Calculated properties

compound & symmetry & theory & calculated E$_g$ (direct) [eV] \\
\hline
AlNbF$_8$ & Amm2, orthorhombic & LDA & 4.420 \\